Computed values

Task: estimate the r²SCAN result for Cs4BeGa3Ti3O12(AsO4) (space group P1, triclinic).
Answer: formation energy from the elements -2.48 eV atom⁻¹

Q: What does r²SCAN give for SrMg5Sn3N8 (space group P1, triclinic)?
A: The formation energy from the elements is -0.54 eV atom⁻¹.

Q: What does r²SCAN give for Mn2Fe3Sb4 (space group P42/m, tetragonal)?
A: The formation energy from the elements is 0.02 eV atom⁻¹.

Task: estimate the r²SCAN result for Rb2PdH4 (space group P42/mnm, tetragonal).
Answer: formation energy from the elements -0.34 eV atom⁻¹

Task: estimate the r²SCAN result for Gd3TiO6 (space group Ia-3, cubic).
Answer: formation energy from the elements -3.51 eV atom⁻¹

Q: What does r²SCAN give for Y6O6(CN2)2Te (space group P-3m1, trigonal)?
A: The formation energy from the elements is -2.59 eV atom⁻¹.

Task: estimate the r²SCAN result for Zr5CuGe3 (space group P63/mcm, hexagonal).
Answer: formation energy from the elements -0.74 eV atom⁻¹

Task: estimate the r2SCAN+rVV10 result for Sc5PbB8Bi (space group P3m1, trigonal).
Answer: formation energy from the elements -0.75 eV atom⁻¹

Task: estimate the r2SCAN+rVV10 result for Ag2Te2S (space group C2/m, monoclinic).
Answer: formation energy from the elements 0.01 eV atom⁻¹

Q: What does r²SCAN give for InHf2S4 (space group Cmcm, orthorhombic)?
A: The formation energy from the elements is -1.39 eV atom⁻¹.

Task: estimate the r2SCAN+rVV10 result for HfZnGa11As13 (space group P1, triclinic).
Answer: formation energy from the elements -0.42 eV atom⁻¹

Task: estimate the r²SCAN result for Y2Pt5Ga4 (space group P-3m1).
Answer: formation energy from the elements -0.99 eV atom⁻¹

Task: estimate the r2SCAN+rVV10 result for LiLa3SiS7 (space group P63, hexagonal).
Answer: formation energy from the elements -2.06 eV atom⁻¹

Task: estimate the HSE06 result for SrGe3SiO9 (space group P3).
Answer: formation energy from the elements -2.21 eV atom⁻¹

Task: estimate the r2SCAN+rVV10 result for TlBa2Ta3O10 (space group P4/mmm).
Answer: formation energy from the elements -3.07 eV atom⁻¹

Task: estimate the optB86b-vdW result for KRu11O44(BrO3) (space group P1, triclinic).
Answer: formation energy from the elements -0.74 eV atom⁻¹